InGaZnO₄ (amorphous), Ga atom (bonded to 4 O; 3.67 Å from the defect) at an O vacancy (charge 0; the missing O was bonded to 1 Ga and 3 Zn; nearest metals Zn at 1.7 Å, Zn at 1.8 Å, Ga at 1.8 Å, Zn at 2.6 Å and In at 3.4 Å) / r²SCAN (remark: not checked against measurements; a learned potential made the glass; with the core hole its sign may differ) / initial-state Ga 1s binding-energy shift (relative to its element's mean in the defect-free film): -0.20 eV / initial-state Ga 1s binding-energy shift (relative to the same atom without the defect): -0.11 eV